Simulation summary

1. CsKTa2O6 (Fm-3m, no. 225): PBEsol (remark: doubtful: the cell and its end members may not have kept one structure) energy of mixing from KTaO3 and CsTaO3 in the Pm-3m structure 12.55 meV/atom